DFT results

With HSE06 hybrid DFT, we obtain for ilmenite-type zinc metasilicate (+3.6% uniaxial deformation along [0001], cell otherwise fixed) a nearest-neighbor distance averaged over all atoms of 1.822 angstrom, a minimum distance from Si to its nearest neighbors of 1.781 angstrom and a distance from Si to its farthest first-shell neighbor of 1.807 angstrom.
Calculations on Co3Pt (space group I4/mmm, no. 139) (-4.5% uniaxial deformation along [001], cell otherwise fixed) with DFT (PBEsol) yield a nearest-neighbor distance averaged over all atoms of 2.490 angstrom, a minimum distance from Co to its nearest neighbors of 2.490 angstrom and a distance from Co to its farthest first-shell neighbor of 2.550 angstrom.